Computed values

| compound | symmetry | case | functional | remark | result |
|---|---|---|---|---|---|
| a-Ba₀.₅Ti₀.₅O₀.₉₁N₀.₃₉ in contact with 4H-SiC | - | - | dielectric-dependent PBE0 | a learned potential made the glass | calculated energy gap of the insulator 4.23 eV |
| Y5Ge3 on Ge(001) | - | - | r2SCAN with HSE06 band edges | - | n-SBH 0.324 eV; p-SBH 0.328 eV |
| P4₂/mnm ZnSb₂O₆(100) covered by Immm V₃B₄(110) | - | - | r2SCAN+rVV10 | - | minimum interfacial distance 1.40 Å; interface dipole -1.39 eV |
| Fm-3m LiCl(100) on a Pna2₁ MgSiN₂(010) substrate | - | - | r2SCAN+rVV10 with HSE06 band edges | - | valence-band offset (LiCl minus MgSiN₂) -1.49 eV; conduction-band offset (LiCl minus MgSiN₂) 0.820 eV |
| Ti₃InB₄ | P-6m2, hexagonal | - | r²SCAN | - | magnetic moment 0.00 Bohr magnetons per atom |
| amorphous SiO₂/HfO₂ gate stack with 75% Sr–25% Gd oxide dipole layer | - | - | r²SCAN | a learned potential made the glass | change in threshold voltage -1.02 V; extra thickness 2.57 Å; energy difference ΔE per cation relative to the parent oxide crystal -0.886 eV |
| HfTaC₂ | R-3m, rhombohedral | - | r²SCAN | - | formation energy from the elements -0.93 eV/atom |
| Fm-3m CaF2(111) on I41/a CaZnF4(112) | - | - | r2SCAN+rVV10 with HSE06 band edges | - | valence-band offset (CaF₂ minus CaZnF₄) -0.604 eV; conduction-band offset (CaF₂ minus CaZnF₄) 1.07 eV |
| junction between InAs and In₀.₀₆₂₅Al₀.₉₃₇₅Sb, (001) orientation, at the in-plane lattice constant of In₀.₇₅Al₀.₂₅As | - | - | HSE06 with spin–orbit coupling | - | conduction-band offset (In₀.₀₆₂₅Al₀.₉₃₇₅Sb minus InAs) 1.21 eV; valence-band offset (InAs minus In₀.₀₆₂₅Al₀.₉₃₇₅Sb) -0.327 eV; calculated band gap Eg of InAs 0.316 eV; calculated band gap Eg of In₀.₀₆₂₅Al₀.₉₃₇₅Sb 1.20 eV |
| TaRu4Al3 | Im-3m | compare: mixture | LDA | - | calculated Kohn–Sham gap in the local-density approximation (LDA) 0.00 eV |
| Fm-3m NaCl(100) on a P-3m1 Ag₂BaS₂(0001) substrate | - | - | r2SCAN+rVV10 with HSE06 band edges | - | valence-band offset (NaCl minus Ag₂BaS₂) -2.52 eV; conduction-band offset (NaCl minus Ag₂BaS₂) 2.17 eV |
| ZrSi₂/In₂AsP(110) Schottky contact | - | - | r²SCAN | - | interfacial energy σ -0.191 J m-2 |
| P6₃mc GaN(10-10) on a P2/c InTaO₄(010) substrate | - | - | r2SCAN+rVV10 with HSE06 band edges | - | valence-band offset (GaN minus InTaO₄) 2.08 eV; conduction-band offset (GaN minus InTaO₄) -0.0805 eV |
| R-3c Al₂O₃(0001) covered by Im-3m Ta(111) | - | - | r2SCAN+rVV10 | this method failed a lab check: work of separation | ideal work of separation (W_sep) 3.49 J m-2 |
| R-3m AgScO₂(01-12) covered by R-3m CuAlO₂(01-12), coincidence cell 2 | - | - | r2SCAN+rVV10 | - | ideal work of separation (W_sep) 0.940 J m-2; minimum interfacial distance 1.88 Å; interface dipole 0.670 eV |
| HfTiReAl | F-43m, cubic | - | r²SCAN | - | bulk modulus B 173 GPa |
| Pm-3m BaZrO₃(100) on a Pnma SrZrO₃(010) substrate | - | - | r2SCAN+rVV10 with HSE06 band edges | - | valence-band offset (BaZrO₃ minus SrZrO₃) 0.371 eV; conduction-band offset (BaZrO₃ minus SrZrO₃) -0.253 eV |
| Ia-3 Y₂O₃(110) covered by Pca2₁ ZrO₂(110) | - | - | r2SCAN+rVV10 | - | ideal work of separation (W_sep) 3.02 J m-2; minimum interfacial distance 2.08 Å; interface dipole 1.38 eV |
| NiGe/InGaAs₂(110) Schottky contact | - | - | r2SCAN with HSE06 band edges | this method failed a lab check: a barrier's change between two contacts on one III–V crystal; this method failed a lab check: a barrier's change between two nitrides or other such compounds on Si or Ge | n-SBH -0.0662 eV; p-SBH 0.585 eV |
| F-43m GaAs(110) covered by C2/m Ga₂O₃(100) | - | - | r2SCAN+rVV10 | - | ideal work of separation (W_sep) 0.336 J m-2; minimum interfacial distance 3.00 Å; interface dipole 0.521 eV |
| Im-3m Na(111) covered by R-3m PtCoO₂(0001), coincidence cell 4 | - | - | r2SCAN+rVV10 | - | ideal work of separation (W_sep) 3.63 J m-2; minimum interfacial distance 2.13 Å; Φ(PtCoO₂) − Φ(Na) 5.22 eV |
| PdHf₃O₈ | Pnc2, orthorhombic | - | HSE | - | calculated energy band gap 2.23 eV |
| Pnma SrCaGe(001) on a Pnma SrCaSi(001) substrate | - | - | r2SCAN+rVV10 with HSE06 band edges | - | valence-band offset (SrCaGe minus SrCaSi) 0.0788 eV; conduction-band offset (SrCaGe minus SrCaSi) 0.0938 eV |
| W₆RuC₇ | P6₃/mmc, hexagonal | - | r²SCAN | the crystal is unstable | −ΔE_rxn with solid Ni 0.04 eV per Ni atom |
| Pm-3m BaZrO₃(100) covered by Fm-3m KCl(100) | - | - | r2SCAN+rVV10 | - | ideal work of separation (W_sep) 1.20 J m-2; minimum interfacial distance 2.68 Å; interface dipole 0.00753 eV |
| Sn2GeN4 | Fd-3m | - | derived from HSE06 and from an estimate of the branch point (r2SCAN) | - | shifted branch point energy EBP above the conduction band edge -0.05 eV |
| Fm-3m RbCl(100) on Pbam Ca2SnO4(101), fit 2 | - | - | r2SCAN+rVV10 | - | ideal work of separation (W_sep) 0.446 J m-2; minimum interfacial distance 2.65 Å; interface dipole -0.510 eV |
| Ta/GaP(001) Schottky contact | - | - | r2SCAN with HSE06 band edges | this method failed a lab check: a barrier's change between two contacts on one III–V crystal; this method failed a lab check: a barrier's change between two nitrides or other such compounds on Si or Ge | n-SBH 1.29 eV; p-SBH 0.942 eV |
| Fm-3m Ag(100) on R-3c Al2O3(0001), fit 4 | - | - | r2SCAN+rVV10 | this method failed a lab check: work of separation | ideal work of separation (W_sep) 0.955 J m-2 |
| Y₂ScAlO₆ | P4₂, tetragonal | - | r²SCAN | - | magnetic moment 0.00 Bohr magnetons per atom |
| Re(0001) on a TaN(10−11) (ε-TaN structure) substrate | - | - | r2SCAN+rVV10 | - | separation work 3.79 J m-2; work of adhesion (lesser of the work of separation and twice the metal surface energy) 3.79 J m-2; contact angle θ 79.5 °; equilibrium interfacial distance d0 1.53 Å |
| P-3m1 CaI₂(0001) on a R3m InSe(0001) substrate | - | - | r2SCAN+rVV10 with HSE06 band edges | - | valence-band offset (CaI₂ minus InSe) -1.35 eV; conduction-band offset (CaI₂ minus InSe) 1.80 eV |